Calculated properties

Crystal, Space group, Theory, Result
tetragonal Mg3ZnO4, No. 139, r2SCAN meta-GGA, high-frequency dielectric constant ε∞ (r2SCAN) 3.40
Fe3NiP2, Pmc21, r2SCAN meta-GGA, incompressibility 215 GPa
Er4Sb3Te, Pmmm, r2SCAN+D4, mean atomic volume 28.4 Å³ per atom
orthorhombic ScTi2O5, No. 63, r2SCAN meta-GGA, mean atomic volume 12.1 Å³ per atom